Simulation summary

- B-Nb₂O₅ [C2/c], +0.8% axial strain in the [010] direction: DFT-PBEsol theoretical bandgap 2.6 eV [observed: Nb2O5 (phase not stated): band gap = 3.4 eV (n-type)]
- monoclinic Mn2 O7 P2 [P2₁/c]: PBE0 (remark: not the ground state) theoretical bandgap 5.4 eV
- zinc-blende CdTe [F-43m]: PW91 theoretical bandgap 0.5 eV [observed: band gap = 1.47 eV (zinc blende, 298 K)]
- monoclinic Hf1 O6 Si2 [C2], biaxial ε_∥ = +1.6%, (001) plane: DFT-PBE theoretical bandgap 5.0 eV
- cubic cesium lithium antimonide (CsLi₂Sb) [Fm3̄m]: HSEsol theoretical bandgap 1.2 eV
- RbCaBr2I [Pmma], -2.4% uniaxial strain along [001]: DFT-PBE theoretical bandgap 3.6 eV
- rhombohedral Al1 Fe2 O6 Sb1 [R3]: r2SCAN0 (remark: doubtful: the step to a band edge, which was taken from another method's bands, may not hold here) theoretical bandgap 2.3 eV
- monoclinic N4 O4 Sb1 Ta3 [Cm]: HSE06@PBE theoretical bandgap 3.6 eV